TcZr6Sb2 [P-62m] was studied in r2SCAN meta-GGA, where its formation energy equals -0.59 eV/atom.
Within r2SCAN meta-GGA, aluminum vanadate [I41/a] is found to have a formation energy of -2.67 eV/atom.
Within r2SCAN meta-GGA, Zr5Sb3Se [P63/mcm] is found to have a formation energy of -0.96 eV/atom.
Within r²SCAN+rVV10, CuS [F-43m] is found to have a formation energy of -0.28 eV/atom. When CuS (covellite, P63/mmc) is measured, the formation enthalpy is -53.1 kJ/mol (298.15 K).
HfNaCsF6 [P63mc] was studied in r²SCAN+rVV10, where its formation energy equals -3.66 eV/atom.
CaPt3P [P4/nmm] was studied in r²SCAN+rVV10, where its formation energy equals -0.94 eV/atom.
Within r²SCAN+rVV10, SnRb2As2 [Ibam] is found to have a formation energy of -0.55 eV/atom.
Within r2SCAN meta-GGA, RhNaO2 [P63/mmc] is found to have a formation energy of -1.33 eV/atom.
Within r²SCAN+rVV10, CsCu3O2 [P-3m1] is found to have a formation energy of -0.81 eV/atom.
Within r2SCAN meta-GGA, tristrontium uranate [R3] is found to have a formation energy of -3.32 eV/atom. As measured, Sr3UO6 (P21) has a formation enthalpy of -760.2 kcal/mol (298 K, solution calorimetry).
silver hexacyanoiridate [C2/m] was studied in r2SCAN meta-GGA, where its formation energy equals 0.30 eV/atom.
HfClF3 [Cmcm] was studied in rev-vdW-DF2, where its formation energy equals -3.33 eV/atom.
Within r2SCAN meta-GGA, Zr3P2Te [P63/mmc] is found to have a formation energy of -1.36 eV/atom.
Within r2SCAN meta-GGA, Cd2CaN2 [P-3m1] is found to have a formation energy of -0.16 eV/atom.
Within HSE06+D3, dihafnium sulfide [P63/mmc] is found to have a formation energy of -1.14 eV/atom.
Within r2SCAN meta-GGA, RaGe3 [P63/mmc] is found to have a formation energy of -0.32 eV/atom.
Within r²SCAN+D4, zinc bromide [R-3m] is found to have a formation energy of -0.97 eV/atom. When ZnBr2 (I41/acd) is measured, the formation enthalpy is -328.7 kJ/mol, or -1.136 eV/atom (298 K).
Within r²SCAN+rVV10, CuSrSb [P63/mmc] is found to have a formation energy of -0.83 eV/atom.
SnHg2Se4 [Pc] was studied in HSE06 hybrid DFT, where its formation energy equals -0.35 eV/atom.
TiSiTe [P4/nmm] was studied in r²SCAN+rVV10, where its formation energy equals -0.70 eV/atom.
Within r2SCAN meta-GGA, ThPCl [P4/nmm] is found to have a formation energy of -1.76 eV/atom.
Within r2SCAN meta-GGA, Ti2DyLiO6 [Pmc21] is found to have a formation energy of -3.39 eV/atom.
Be8Sc3P8 [P-3m1] was studied in r2SCAN meta-GGA, where its formation energy equals -0.71 eV/atom.
Sn3Sr2Na [Cmcm] was studied in r²SCAN+rVV10, where its formation energy equals -0.64 eV/atom.